Calculated properties

Q: What does HSE06-D3(BJ)//r2SCAN+rVV10 give for the etch step (*O)2SnF2 + HF(g) + H2O(g) → (*O)SnF3···*OH + H2O(g) (HF adding across the Sn-O back bond, with H2O as the proton's relay; once the site has reacted with 1 HF; Sn in place of the reacting Si atom; the site also has a dative bond to *OH) on α-cristobalite SiO2(101) with 4.9 single silanols per nm² (1.63 nm² cell) (remark: not checked against measurements)?
A: The energy of co-adsorption of both molecules prior to reaction (exothermic negative) is -1.63 eV.